Computed values

Calculations on a single adatom of Sn at a step of type A (square microfacet) on Ni(111) with transition-state theory on RPBE (remark: the same calculation in r2SCAN+rVV10 missed its lab check on barriers; only a scale, as the barrier is under 3 kT) yield a terrace hopping rate per path at 25 °C of 1.1e+11 s⁻¹, a terrace hopping rate per path at 100 °C of 1.7e+11 s⁻¹, a terrace hopping rate per path at 250 °C of 3e+11 s⁻¹ and a terrace hopping rate per path at 400 °C of 4e+11 s⁻¹.
Calculations on an isolated Bi atom adsorbed at the B-type ledge of Ir(111) (triangular microfacet geometry) with transition-state theory on RPBE with r²SCAN+rVV10's prefactor (remark: the same calculation in r2SCAN+rVV10 missed its lab check on barriers) yield a terrace hopping rate per path at 25 °C of 1.5e+08 s⁻¹, a terrace hopping rate per path at 100 °C of 9.7e+08 s⁻¹, a terrace hopping rate per path at 250 °C of 8e+09 s⁻¹ and a terrace hopping rate per path at 400 °C of 2.6e+10 s⁻¹.
With transition-state theory on PBEsol, we obtain for an isolated Hf atom adsorbed at the B-type ledge of Rh(111) (triangular microfacet geometry) (remark: the same calculation in r2SCAN+rVV10 missed its lab check on barriers) a terrace hopping rate per path at 25 °C of 7.5e+06 s⁻¹, a terrace hopping rate per path at 100 °C of 9e+07 s⁻¹, a terrace hopping rate per path at 250 °C of 1.5e+09 s⁻¹ and a terrace hopping rate per path at 400 °C of 7.4e+09 s⁻¹.